DFT results

Calculations on gaseous Mo(acac) (name: (acetylacetonato)molybdenum) with ωB97X-D3(BJ) (remark: a ground state's spin is unsure) yield a ZPE of 3.068 eV. Calculations on gaseous (CH3)2CNC(CH3)NC(CH3)3 with ωB97M-V//ωB97X-D3(BJ) (remark: not checked against measurements) yield an adiabatic ionisation potential (AIP) of 7.71 eV. With r2SCAN+rVV10, we obtain for the reaction Si-O + NH3 → Si-NH2 + H-O of one molecule with one Si-O bond in amorphous Si2N2O (at one 1.63 Å bond picked for a low transition state, with the attacked Si bonded to 3 O and 1 N, and the leaving O to 2 Si at an angle of 122° to the bond, before the molecule comes) (remark: a learned potential made the glass) a Bader charge on Si at the site of attack of 3.19 e and a Bader charge q(O) of the leaving atom of -1.63 e. Calculations on Ni_{Hf} in monoclinic HfO2 (net spin 2 μB at charge -2 and 1 μB at charge -3) with r2SCAN (remark: the host also self-traps holes; such energies were too low in their lab check) yield a vertical emission energy for radiative hole capture at charge state -3 of 2.86 eV. With DD-PBE0 on r2SCAN geometries, we obtain for Cu_i in amorphous HfSiO4 (Fermi level at mid-gap) (remark: not checked against measurements; a learned potential made the glass) a ground-state charge state of 1 e. With HSE06 on r2SCAN geometries, we obtain for an O atom (bonded to 2 Ga and 2 Zn; 3.38 Å from the defect) at interstitial H (charge -1; as a hydroxyl; nearest metals Ga at 2.5 Å, In at 2.8 Å, Zn at 3.1 Å, Ga at 3.2 Å and Zn at 5.4 Å) in a-InGaZnO4 (low density, 5.24 g/cc) (remark: such values missed their lab check; a learned potential made the glass; it may ionize in a larger cell; metals trap two of the electrons, and in HSE06 such forms are almost never as stable as charge +1; includes a lasting rearrangement of the glass) a C_Q (e²qQ/h) of ¹⁷O of 3.95 MHz. Calculations on the Sn–O cleavage reaction Sn(OH)3–OSi(OH)3 + H2O2 in water (tin silicate cluster model, O–O bond unbroken) (3 further explicit waters, etchant at 1 mol/L, a path on which the metal first binds the new group) with ωB97M-V/SMD//B3LYP-D4 (remark: this method missed its lab check; the metal has fewer neighbors than in many solids, so may react far more easily than its film; the metal may hold too few waters; ωB97M-V's barriers on metals are below measured ones; forms with a further bridge, which can be much lower, were left out) yield a gas-phase electronic term ΔE‡_gas of the Gibbs energy of activation at 25 °C of 43.4 kJ/mol, an implicit solvation contribution to the free energy barrier at 25 °C of 6.0 kJ/mol, a ZPE correction to the activation free energy at 25 °C of -0.4 kJ/mol, a thermal enthalpy contribution to the Gibbs free energy of activation at 25 °C of -3.1 kJ/mol and an entropy term (-TΔS) of the free energy barrier at 25 °C of 6.7 kJ/mol. With LAK, we obtain for a symmetric Ti3AlC(001)/a-HfO2/Ti3AlC(001) capacitor structure (interface 2) (remark: one small model of the interface; the same calculation in HSE06 failed its lab check) an electron barrier height ΦB,n at the electrode/oxide interface of 0.63 eV. Calculations on H migration by the interstitial mechanism in Ag (Fm-3m) (path: the lowest for long-range travel) with PBEsol (remark: a rival form or path lies close; this method missed its lab check) yield a minimum eigenvalue of ΔPij = Pij(saddle) − ⟨Pij(ground state)⟩, averaged over orientations, P being the elastic dipole tensor (positive for expansion) of 0.2 eV, an intermediate principal value of the saddle-point elastic dipole tensor relative to the orientation-averaged ground state (positive = expansive) of 2.0 eV and a largest principal value of the saddle-point elastic dipole tensor relative to the orientationally averaged ground-state dipole tensor (positive for lattice expansion) of 2.0 eV. Calculations on the reaction Al* + 3 F* + 2 CH3OH(g) → Al vacancy + AlF(OCH3)2(g) + 2 HF(g) at a top Al atom (originally bonded to 2 O and 2 F) on amorphous Al2O3 surface with an F coverage of 7.2 nm⁻² (1.11 nm² cell) with ωB97M-V//r2SCAN+rVV10 (remark: r2SCAN+rVV10 missed its lab check on which materials etch; one patch of a glass that a learned potential made; the surface is metastable, as it has a lower form) yield an overall reaction energy, normalized per atom removed of 4.12 eV. Calculations on a vacancy of Mg in MgO (Fm-3m) (charge +1, spin 3/2, about C2v symmetry, nucleus: O with 5 Mg at 2.12 to 2.23 Å, with the most spin, mean of 2 alike) with PBEsol on HSE06 geometries (remark: HSE06, which gave the structure, may spread the hole too far) yield a ¹⁷O isotropic hyperfine coupling constant of -8.04 MHz, an A_dip(¹⁷O) (A∥ = A_iso + 2A_dip) of -21.7 MHz, a ¹⁷O quadrupole coupling constant of -7.50 MHz and a net unpaired spin inside the atomic Voronoi polyhedron of 0.491 electrons. Calculations on Sc3SnB (Pm-3m) (r2SCAN structure) with HSE06 + Boltzmann transport with a constant mean free path (remark: the same calculation in r2SCAN missed its lab check; the mean Hall coefficient's sign depends on the scattering that is assumed) yield an ordinary Hall effect (OHE) coefficient at 295 K (weak field, negative for electrons) of -2.72 ×10⁻¹⁰ m³/C. With optB88-vdW//PBE0-D3(BJ), we obtain for the gas-phase reaction Nb2Br10 → 2 NbBr5 (remark: not checked against measurements) a ΔH_diss(298 K) of 47.9 kJ/mol. Calculations on a Si atom (bonded to 1 O at 1.67 Å and 3 Si at 2.36 to 2.57 Å; 1.4 Å from the defect's centre; 0.6 Å into the Si from the interface) at an O vacancy (charge 0; 0.5 Å into the amorphous SiO2 from the interface) in a stack of (001)Si/SiO2 structure with r2SCAN ΔSCF on HSE06 geometries (remark: atoms' shifts narrowly missed their lab check; one small model of the interface; the frozen core made Si's shifts 12% too large in test molecules) yield a Si 2p core-level binding-energy shift ΔEB from the average peak position inside the pristine silicon of 1.32 eV. Calculations on gaseous Hf(OMe)4(NCMe) (name: (acetonitrile)tetramethoxohafnium) with ωB97M-V//ωB97X-D3(BJ) (remark: not checked against measurements) yield a vertical ionization energy of 9.03 eV, an adiabatic ionisation potential (AIP) of 7.90 eV, an electron affinity (adiabatic) of 0.26 eV and a VDE of the anion of 2.19 eV. With HSE06 ΔSCF, we obtain for a Si atom (bonded to 3 N at 1.81 to 1.82 Å and 1 C at 1.88 Å; 1.4 Å into the 4H-SiC from the interface at the C face (000-1) of 4H-SiC) in a stack of nitrided SiO2 layer on the basal faces of 4H-SiC (remark: atoms' shifts narrowly missed their lab check; one small model of the interface; the frozen core made Si's shifts 12% too large in test molecules) a ΔBE(Si 2p) vs. the 4H-SiC interior mean of 1.65 eV. With RPBE//rev-vdW-DF2, we obtain for the reaction SiCl3CH2CHCH2* → CH2CHCH2* + SiCl3* on Si-terminated MnP-type RhSi(011) (axes b < a < c) a transition-state energy referenced to the vapour-phase reactant of 1.53 eV. With ωB97X-D3(BJ), we obtain for the vapor-phase conversion of CuI and SiH2Cl2 into CuCl and SiH2ClI by exchange of ligands a Δ‡S at 298 K and 1 bar (singlet PES, referenced to separated reactants) of -147.0 J/(mol K) and a vibrational zero-point component of Δ‡H on the singlet PES referenced to the separated reactants of 1.3 kJ/mol. Calculations on a Si atom (in ClH2Si; bonded to 2 H and Cl, and to Si of the surface) of the adsorbed product of the step Si-H* + SiH2Cl2 → Si-SiH2Cl* + HCl on H-terminated Si0.5Ge0.5(100)-(2×1) (one H per dimer atom) (coverage 0.82 per nm²) with r2SCAN on r2SCAN+rVV10 geometries (remark: one random arrangement of the alloy; the product may have lower forms) yield a ground-state q_Bader(Si) of 1.88 e, a q_Bader(Si) with the core hole (hole charge included) of 1.02 e and an adsorbate Bader electron gain in the core-hole state (overstates charge transfer) of 0.74. Calculations on gaseous FeI(CO)4 (name: tetracarbonyliodoiron) with ωB97M-V without VV10//ωB97X-D3(BJ) yield an electric dipole moment of 3.15 D. Calculations on a-In-Ga-O (In:Ga = 1:1) containing an H_i defect (180-atom sample no. 2) with r2SCAN (remark: a learned potential made the glass; not checked against measurements) yield an E_mean over all O sites − E_min (lowest found), charge state +1 of 0.85 eV and a root-mean-square deviation of the site energy from its mean over all O sites, q = +1 of 0.40 eV. With ωB97X-D3(BJ), we obtain for gaseous GeCp(OH)⁺ (doublet, rearranged, cation of: (cyclopentadienyl)(hydroxo)germanium) a ZPE of 2.602 eV. Calculations on a H_{i}-O_{i} pair in beta-N4Si3 (charge +1, C1 symmetry, local vibrational mode: the highest of 2, mainly a stretch of O-H) with r2SCAN yield a fraction of the mode's kinetic energy localized on the defect's H atom of 0.94, a fraction of the mode's kinetic energy localized on the defect's O atom of 0.06 and an angle of the mode eigenvector to the crystallographic c axis at the defect's hydrogen atom of 33 deg. With RPBE//r2SCAN+rVV10, we obtain for the reaction HF(g) → F(surface) + 1/2 H2(g) on F adsorbed on clean Cu(110), coverage 11.2 nm⁻² (0.72 nm² cell) (remark: r2SCAN+rVV10 missed its lab check; a rebuilt layer, which a real surface needn't reach) a ΔEr averaged over coverage from 0 to this value of 0.22 eV. Calculations on the second TS of Si-N bond scission by HF in aqueous solution (SiF3-NH2 cluster model of silicon nitride) (3 further explicit waters, etchant at 1 mol/L, associative path; at this point: H transfer) with ωB97M-V/SMD//B3LYP-D4 yield a Wiberg bond index (WBI) for the Si-N bond to the departing group of 0.67, an IAO atomic charge at the Si centre of 2.03 e and a q_IAO(leaving N) of -0.96 e. Calculations on V_O containing one H in amorphous In_3Sn_1Zn_2O_x (mean over sites) with r2SCAN + transition-state theory (remark: a learned potential made the glass; not checked against measurements; in r2SCAN it would probably ionise first at some sites) yield a lg(k/s⁻¹) for the lowest-barrier H jump from metal to metal at 100 °C in charge state +1 of -6.3, a lg(k/s⁻¹) for the lowest-barrier H jump from metal to metal at 250 °C in charge state +1 of -0.7 and a lg(k/s⁻¹) for the lowest-barrier H jump from metal to metal at 400 °C in charge state +1 of 2.4. With harmonic transition-state theory on rev-vdW-DF2, we obtain for CCCC* → CCC* + C* on Mo(321) (remark: this method missed its lab check on barriers; the saddle has no imaginary mode on a rigid slab) a base-10 logarithm of the forward reaction rate constant in s⁻¹ at 200 °C of 1.8, a base-10 logarithm of the forward reaction rate constant in s⁻¹ at 300 °C of 3.7, a base-10 logarithm of the forward reaction rate constant in s⁻¹ at 400 °C of 5.1 and a common logarithm of the rate constant of the back reaction in s⁻¹ per site, at 300 °C and unit coverages of 1.3. With DD-PBE0 on HSE06 geometries, we obtain for a Sb_{Si}-C_{i} pair in diamond cubic Si (Fd-3m, No. 227) (charge 0, spin 1/2, about Cs symmetry, nucleus: Si with 3 Si at 2.35 to 2.37 Å and 1 Sb at 2.66 Å, 5.86 Å from the atom with the most spin) (remark: the isotropic part lacks core polarization) a ²⁹Si isotropic hf coupling (Axx + Ayy + Azz)/3 of -86.3 MHz and an anisotropic ²⁹Si hyperfine constant b (A∥ = a + 2b) of -10.2 MHz. With B2GP-PLYP-D3(BJ)//ωB97X-D3(BJ), we obtain for gaseous RuOI⁺ (singlet, cation of: iodooxoruthenium) (remark: the triplet is spin-contaminated, so the true gap may differ much; a ground state's spin is unsure) a triplet energy relative to the singlet (without ZPE) of 0.43 eV. Calculations on one Cd atom on free-standing pristine monolayer 1H-WS2 with r2SCAN+rVV10 (remark: not checked against measurements) yield a ΔE‡ for passage through the sheet, relative to the landing site of 8.61 eV. Calculations on bis(cyclopentadienyl)ruthenium adsorbed on hydroxylated monoclinic ZrO2(-111) facet bearing 4.5 bridging OH groups per square nanometer (1.33 nm² cell) with transition-state theory on optB88-vdW//r2SCAN+rVV10 (remark: not checked against measurements) yield an Arrhenius Ea for molecular desorption at 250 °C of 0.78 eV, a log10 of the rate constant for non-dissociative desorption in s⁻¹ at 150 °C of 7.3, a log10 of the rate constant for non-dissociative desorption in s⁻¹ at 250 °C of 9.1, a log10 of the rate constant for non-dissociative desorption in s⁻¹ at 350 °C of 10.3 and a log10 of the rate constant for non-dissociative desorption in s⁻¹ at 450 °C of 11.1. With RPBE//rev-vdW-DF2, we obtain for CsCl-type RhZn (remark: not checked against measurements) a harmonic formation enthalpy at 298 K of -0.363 eV atom⁻¹.